Calculated properties

- the gas-phase oxidative addition NbCp(CO)3 + H2O → NbHCp(OH)(CO)3: transition-state theory with Eckart tunneling on ωB97M-V//ωB97X-D3(BJ) (remark: this method missed its lab check on rates; may be far slower at low pressure) base-10 logarithm of the high-pressure-limit probability of reaction per collision at 100 °C -8.1, base-10 logarithm of the high-pressure-limit probability of reaction per collision at 200 °C -7.4, base-10 logarithm of the high-pressure-limit probability of reaction per collision at 300 °C -6.9, base-10 logarithm of the high-pressure-limit probability of reaction per collision at 400 °C -6.4
- NbI5 + CH3CH(CH3)OH → Nb(CH3CH(CH3)O)I4 + HI (protonolysis, gas phase): transition-state theory with Eckart tunneling on ωB97M-V//ωB97X-D3(BJ) (remark: this method missed its lab check on rates) base-10 logarithm of the high-pressure-limit probability of reaction per collision at 100 °C -5.7, base-10 logarithm of the high-pressure-limit probability of reaction per collision at 200 °C -5.9, base-10 logarithm of the high-pressure-limit probability of reaction per collision at 300 °C -6.0, base-10 logarithm of the high-pressure-limit probability of reaction per collision at 400 °C -6.0
- the gas-phase ligand exchange InCl3 + BBr3 → InBrCl2 + BBr2Cl: transition-state theory with Eckart tunneling on ωB97M-V//ωB97X-D3(BJ) (remark: not checked against measurements; overstated, as the saddle lies below the reactants) base-10 logarithm of the high-pressure-limit probability of reaction per collision at 100 °C -2.2, base-10 logarithm of the high-pressure-limit probability of reaction per collision at 200 °C -2.9, base-10 logarithm of the high-pressure-limit probability of reaction per collision at 300 °C -3.3, base-10 logarithm of the high-pressure-limit probability of reaction per collision at 400 °C -3.6
- gas-phase protolysis Cu(iPr-amd) + HN(CH3)2 → Cu(N(CH3)2) + HiPr-amd, HiPr-amd: N,N'-diisopropylacetamidine, iPr-amd: N,N'-diisopropylacetamidinate: transition-state theory with Eckart tunneling on ωB97M-V//ωB97X-D3(BJ) (remark: this method missed its lab check on rates; in ωB97M-V at 300 °C it's limited by the products' separation, so only an upper bound; overstated, as the saddle lies below the reactants; the pair may be trapped as a complex) base-10 logarithm of the high-pressure-limit probability of reaction per collision at 100 °C -10.5, base-10 logarithm of the high-pressure-limit probability of reaction per collision at 200 °C -8.0, base-10 logarithm of the high-pressure-limit probability of reaction per collision at 300 °C -6.4, base-10 logarithm of the high-pressure-limit probability of reaction per collision at 400 °C -5.3
- gas-phase ligand exchange between MoBr4 and BCl3 to form MoBr3Cl and BBrCl2: transition-state theory with Eckart tunneling on ωB97M-V//ωB97X-D3(BJ) (remark: not checked against measurements; one step's saddle wasn't found in DFT) base-10 logarithm of the high-pressure-limit probability of reaction per collision at 100 °C -7.8, base-10 logarithm of the high-pressure-limit probability of reaction per collision at 200 °C -7.1, base-10 logarithm of the high-pressure-limit probability of reaction per collision at 300 °C -6.7, base-10 logarithm of the high-pressure-limit probability of reaction per collision at 400 °C -6.4
- oxidative addition reaction RhH(PF3)3 + NH3 → RhH2(NH2)(PF3)3 in the gas phase: transition-state theory with Eckart tunneling on ωB97M-V//ωB97X-D3(BJ) (remark: this method missed its lab check on rates; in ωB97M-V at 300 °C it's limited by the product's own Gibbs energy, so only an upper bound; a species has a lower, rearranged form; needs a change of spin, so may be far slower; may be far slower at low pressure; a path in another spin may be far faster; a species is a high-lying triplet, not what would really form) log10 of the per-collision reaction probability for the singlet pathway at 100 °C in the high-pressure limit -39.0, log10 of the per-collision reaction probability for the singlet pathway at 200 °C in the high-pressure limit -31.1, log10 of the per-collision reaction probability for the singlet pathway at 300 °C in the high-pressure limit -26.0, log10 of the per-collision reaction probability for the singlet pathway at 400 °C in the high-pressure limit -22.4